Task: estimate the r2SCAN ΔSCF on r2SCAN+rVV10 geometries result for a surface Si atom (bonded to 2 Si, and to C and Ga of the adsorbate; 1.2 Å below the adsorbate-free surface's top heavy atom) beside reacted GaMe3 (split into C2H6Ga (on Si) and CH3 (on Si)) on (2×1)-reconstructed Si(100) surface with each dimer atom capped by one F (coverage 0.85 per nm²) (remark: its lab check passed, but had no case like this; other products may be lower).
Answer: binding energy E_b of the silicon 2p3/2 level with respect to the vacuum level of the surface without adsorbates (calibrated to one measured line) 105.18 eV, Si 2p3/2 relative binding energy (substrate line set to zero) -0.36 eV, Si 2p3/2 CLS in the initial-state approximation, relative to the substrate peak -0.65 eV and relaxation contribution to the Si 2p3/2 chemical shift with respect to the substrate peak 0.29 eV

Task: estimate the r2SCAN ΔSCF on r2SCAN+rVV10 geometries result for a surface Si atom (bonded to 3 Co and 2 Si, and to B of the adsorbate; level with the adsorbate-free surface's top heavy atom) beside reacted B2H6 (split into B2H5 (on Co and Si) and H (on Co)) on clean Si-Co-Si trilayer-terminated CoSi₂(111) (coverage 0.91 per nm²) (remark: its lab check passed, but had no case like this; other products may be lower).
Answer: Si 2p3/2 binding energy (referenced to the Fermi level, calibrated to one measured line) 98.85 eV, Si 2p3/2 relative binding energy (substrate line set to zero) -0.54 eV, Si 2p3/2 CLS in the initial-state approximation, relative to the substrate peak -0.52 eV and relaxation contribution to the Si 2p3/2 chemical shift with respect to the substrate peak -0.02 eV

Q: What does HSE06 ΔSCF on r2SCAN+rVV10 geometries give for a Si atom (in ClHSi; bonded to H and Cl, and to 2 N of the surface) of the adsorbed product of the step N-H* + N-SiHCl2* → (N)2SiHCl* + HCl (earlier: SiHCl3 binds at N-H and loses Cl as HCl) on Si₃N₄(0001) (β phase, NH₂: 6.0 nm⁻², NH: 6.0 nm⁻²) (coverage 0.67 per nm²) (remark: its lab check passed, but had no case like this; the product may have lower forms)?
A: The binding energy E_b of the silicon 2p3/2 level with respect to the vacuum level of the surface without adsorbates (calibrated to one measured line) is 105.51 eV and the Si 2p3/2 relative binding energy (substrate line set to zero) is 0.83 eV.

Task: estimate the PBEsol ΔSCF on r2SCAN+rVV10 geometries result for a Si atom (in C2H8NOSi; bonded to H, O and N, and to O of the surface) of the adsorbed product of the step O-SiH(NMe2)2* + H2O → O-SiH(NMe2)(OH)* + HNMe2 (earlier: SiH(NMe2)3 binds at O-H and loses NMe2 as HNMe2) on hydroxylated α-cristobalite SiO₂(101) (single silanols, 4.9 OH/nm²) (coverage 0.61 per nm²) (remark: its lab check passed, but had no case like this; the product may have lower forms).
Answer: binding energy E_b of the silicon 2p3/2 level with respect to the vacuum level of the surface without adsorbates (calibrated to one measured line) 107.42 eV and Si 2p3/2 relative binding energy (substrate line set to zero) -0.98 eV